## α-cristobalite SiO$_{2}$(101) surface with 4.9 single silanol groups/nm², reaction O-InMe2* + MeNH2 → O-InMe(NHMe)* + CH4 (co-reactant's ligand exchange; following O-H* + InMe3 → O-InMe2* + CH4; the grafted In is bonded to one O and one OH of the surface), 1.63 nm² supercell
transition-state theory on RPBE//r2SCAN+rVV10 results
remark: r2SCAN+rVV10 missed its lab check on barriers
log10(k/s⁻¹) from the adsorbed state at 100 °C: -3.0
log10(k/s⁻¹) from the adsorbed state at 200 °C: 0.3
log10(k/s⁻¹) from the adsorbed state at 300 °C: 2.4
log10(k/s⁻¹) from the adsorbed state at 400 °C: 3.9

## clean InN (10$\bar{1}$0), reaction Si2H6(g) → SiH3* + SiH3* (dissociative adsorption; SiH3 goes to the N atom and SiH3 to the In atom) at two bonded surface atoms (bare In and bare N), 1.61 nm² surface cell
r2SCAN+rVV10 results
new Si-N bond length in the product: 1.72 Å
new Si-In bond length in the product: 2.58 Å

## [Zr(C$_{3}$H$_{7}$NO$_{2}$)(OH)$_{4}$(H$_{2}$O)] in water, distorted octahedral, singlet, ligand bound by 1 carboxyl O, protonated at amine N; ligand, in any protonation state: β-alaninate
ωB97M-V/SMD//B3LYP-D4 with no outer waters results
WBI(Zr–O_carboxyl): 0.41
minimum Zr–OH Wiberg bond order: 0.59
max. WBI(Zr–OH): 0.81
Wiberg bond index for Zr–O(aqua): 0.26

## hafnium(III) nitride [Fm$\bar{3}$m], freestanding (110) thin film (t = 1.12 nm), thickness of 7 atomic planes
r2SCAN results
remark: magnetic here, unlike the bulk, perhaps spuriously
largest local magnetic moment on any atom: 0.36 Bohr magnetons
lowest signed atom-resolved magnetic moment (positive along the largest moment): -0.01 Bohr magnetons
Σμ_i over all atoms in the 14-atom cell: 0.75 Bohr magnetons

## pristine monoclinic HfO$_{2}$($\bar{1}$11), surface Hf atom (bonded to 6 O, and to F of the adsorbate; 1.3 Å below the adsorbate-free surface's top heavy atom) beside reacted SiMe3F (split into C3H9Si (on O) and F (on Hf)), adsorbate coverage of 0.76 per nm²
r2SCAN ΔSCF on r2SCAN+rVV10 geometries results
remark: its lab check passed, but had no case like this; other products may be lower; less sure for a transition metal in a compound
binding energy offset of the hafnium 4f7/2 photoemission peak from the substrate's own peak: 0.09 eV
Hf 4f7/2 BE shift from the substrate line (initial-state part only): -0.08 eV
final-state term of ΔE$_{B}$(Hf 4f7/2) relative to the substrate peak: 0.17 eV

## Ru$_{2}$Si [Pnma], freestanding (100) thin film (t = 0.7 nm), 16-atomic-layer slab, Ru-terminated on both sides, unrelaxed spacing of 0.18 Å to the subsurface Si layer
PBEsol on rescaled r2SCAN geometries results
remark: this method missed its lab check on elements' work functions
WF: 4.62 eV

## adsorbate-free Ir (111) facet, surface Ir atom (bonded to 9 Ir, and to W of the adsorbate; 0.2 Å above the adsorbate-free surface's top heavy atom; one of 2 alike) beside the adsorbed product of the step WCl4* → WCl3* + Cl* (earlier: WCl5 dissociates at its bond to Cl), adsorbate coverage of 0.98 per nm²
r2SCAN on r2SCAN+rVV10 geometries results
remark: the product may have lower forms
ground-state q$_{Bader}$(Ir): -0.27 e
Bader charge on core-ionised Ir, counting the hole's positive charge: -0.40 e

## In-Ga-Zn oxide (amorphous, 3:1:1 metal atomic ratio), O atom (neighbours Ga at 1.85 Å (which has 4 O), Ga at 1.87 Å (4 O), In at 2.12 Å (5 O); 2.42 Å from the defect) at an O vacancy (charge +2; the missing O was bonded to 2 In and 1 Ga; nearest metals Ga at 2.1 Å, In at 2.2 Å, In at 2.3 Å, In at 3.2 Å and Zn at 3.3 Å)
r2SCAN results
remark: not checked against measurements; a learned potential made the glass; includes a lasting rearrangement of the glass; without the cell's charged background, about 0.2 eV higher per unit of positive charge; with the core hole its sign may differ
initial-state ΔBE(O 1s) vs. the O mean in the defect-free film: 0.39 eV
O 1s BE shift (initial state only, same atom, defective minus pristine): 0.73 eV

## transformation of H$_{2}$O$_{2}$ plus Cd(OH)(SeH)(H$_{2}$O)$_{2}$ into H$_{2}$O plus Cd(OH)(OSeH)(H$_{2}$O)$_{2}$ under aqueous conditions, un-ionized molecules at 1 M in pure water, without explicit solvation
ωB97M-V/C-PCM//B3LYP-D4 results
remark: checked against only a few measurements
ΔG at 25 °C: -110.9 kJ mol⁻¹

## clean β-Si$_{3}$N$_{4}$(0001) surface, surface Si atom (bonded to 3 N, and to F of the adsorbate; 0.2 Å below the adsorbate-free surface's top heavy atom; Si-N 1.68 to 1.75 Å, Si-adsorbate F 1.57 Å; one of 3 alike) beside reacted SF6 (split into F2S (on N) and 4 × F (on Si)), adsorbate coverage of 0.67 per nm²
HSE06 ΔSCF on r2SCAN+rVV10 geometries results
remark: its lab check passed, but had no case like this; the surface is metastable, as it has a lower form; other products may be lower
BE(Si 2p3/2) relative to E$_{vac}$ of the surface prior to adsorption (single-line experimental calibration): 107.38 eV
binding energy offset of the silicon 2p3/2 photoemission peak from the substrate's own peak: 0.57 eV

## clean InP(001)-(2×4) mixed-dimer reconstruction, reaction GeH4(g) → GeH3* + H* (dissociative adsorption; GeH3 goes to the In atom and H to the P atom) at the two atoms of one dimer (bare In and bare P), 2.77 nm² supercell
r2SCAN+rVV10 results
remark: this method missed its lab check on barriers
E$_{a}$ (from the adsorbed state): 0.97 eV
E$_{TS}$ relative to the separated reactants: 0.64 eV
activation barrier for the reverse reaction: 1.54 eV
maximum cumulative rise in energy from any state to a later one on the reaction profile, net of any dips: 0.97 eV

## InF$_{3}$(01$\bar{1}$2), ligand transfer F* + HI → I* + HF, which hands I to a top In atom (originally bonded to 6 F), 1.17 nm² surface cell
HSE06-D3(BJ)//r2SCAN+rVV10 results
remark: not checked against measurements
initial-state adsorption energy E$_{ads}$ (negative values indicate binding): -0.40 eV
reaction energy from the separated reactants to the separated products: -0.82 eV
ΔE$_{rxn}$ (separated reactants → adsorbed products, before desorption): -1.23 eV
desorption energy (E$_{des}$) of the gas-phase product: 0.41 eV